DFT results

K6PbSe4 (P63mc) by r²SCAN -> volume 36 Å³/atom